Simulation summary

carbon-doped c-BN (F-43m) (C on 3.12% of B sites, 2.7×10²¹ C atoms per cm³), periodic array of neutral dopants, at the undoped r2SCAN lattice, site symmetry 3m | DFT-r2SCAN (remark: not checked against measurements) | average C nearest-neighbor distance: 1.606 Å | length of the shortest bond to carbon: 1.459 Å | longest C nearest-neighbor bond length: 2.047 Å | distance of C from the ideal lattice position: 0.31 Å | total moment μ_tot per dopant: 1 μ_B | mean undoped-host bond length at the substitution site: 1.563 Å